DFT results

| Compound | Space group | System | Method | Remark | Result |
|---|---|---|---|---|---|
| intermetallic Sc3RhIn3Sn2 | P31m | point defect V(Sn)^×, 27 atoms per supercell | DFT-r2SCAN | - | average outward displacement of the defect's nearest neighbors -0.108 Å; largest host-atom relaxation distance 0.335 Å |
| ordered Ta0.75Nb0.25W | Pmmm | point defect V(Ta)^× (site 2 of 2), 32 atoms per supercell | DFT-r2SCAN | - | average outward displacement of the defect's nearest neighbors -0.069 Å; largest host-atom relaxation distance 0.075 Å |
| Y2Rh3PdIn2 | P3m1 | neutral In-on-Y antisite (next to 6 In, 3 Pd and 5 Rh), 32-atom cell | DFT-r2SCAN | - | average outward displacement of the defect's nearest neighbors -0.025 Å; largest host-atom relaxation distance 0.113 Å |
| NbTiCAs | P-3m1 | point defect C(As)^×, 32 atoms per supercell | DFT-r2SCAN | - | average outward displacement of the defect's nearest neighbors -0.161 Å; largest host-atom relaxation distance 0.166 Å |
| Y2ZrInO | P4/mmm | neutral Zr vacancy, 30-atom cell | DFT-r2SCAN | - | average outward displacement of the defect's nearest neighbors 0.104 Å; largest host-atom relaxation distance 0.104 Å |
| intermetallic Cr2FeAl | F-43m | point defect Fe(Cr)^× (next to 4 Al and 4 Cr), 32 atoms per supercell | DFT-PBEsol | doubtful | average outward displacement of the defect's nearest neighbors -0.013 Å; largest host-atom relaxation distance 0.050 Å |
| ordered Ge0.25Si0.75 | P-4m2 | point defect V(Si)^× (site 5 of 5), 48 atoms per supercell | DFT-r2SCAN | - | average outward displacement of the defect's nearest neighbors -0.069 Å; largest host-atom relaxation distance 0.097 Å |
| intermetallic LaRuIn | P31m | point defect In(Ru)^× (next to 6 In and 3 La), 27 atoms per supercell | DFT-r2SCAN | - | average outward displacement of the defect's nearest neighbors 0.111 Å; largest host-atom relaxation distance 0.344 Å |
| K3Cu3P2 | R-3m | neutral Cu-on-P antisite, 32-atom cell | DFT-r2SCAN | - | average outward displacement of the defect's nearest neighbors 0.101 Å; largest host-atom relaxation distance 0.474 Å |
| intermetallic VPt14Ni | P4/mmm | point defect v(Pt)^× (site 2 of 5), 32 atoms per supercell | DFT-r2SCAN | - | average outward displacement of the defect's nearest neighbors -0.049 Å; largest host-atom relaxation distance 0.069 Å |
| MgHf4InN2 | P-6m2 | neutral Hf-on-In antisite, 32-atom cell | DFT-r2SCAN | - | average outward displacement of the defect's nearest neighbors 0.011 Å; largest host-atom relaxation distance 0.055 Å |
| ordered PbSe0.5Te0.5 | Pmmn | point defect Pb(Te)^×, 32 atoms per supercell | DFT-r2SCAN | - | average outward displacement of the defect's nearest neighbors 0.002 Å; largest host-atom relaxation distance 0.027 Å |
| Ga2BN3 | Imm2 | point defect Ga(N)^× (next to 1 B), 30 atoms per supercell | DFT-r2SCAN | doubtful: the result may have an error that comes from the set-up or the analysis | average outward displacement of the defect's nearest neighbors 0.294 Å |
| intermetallic Ca3Y | P4/nmm | point defect V(Y)^×, 32 atoms per supercell | DFT-r2SCAN | - | average outward displacement of the defect's nearest neighbors -0.119 Å; largest host-atom relaxation distance 0.254 Å |
| intermetallic Pd5In | R32 | point defect V(In)^×, 24 atoms per supercell | DFT-r2SCAN | - | average outward displacement of the defect's nearest neighbors -0.044 Å; largest host-atom relaxation distance 0.047 Å |
| intermetallic FePtPd2Ni4 | Pmmm | point defect Fe(Ni)^× (next to 4 Ni, 4 Pd and 4 Pt), 32 atoms per supercell | DFT-PBEsol | - | average outward displacement of the defect's nearest neighbors 0.002 Å; largest host-atom relaxation distance 0.008 Å |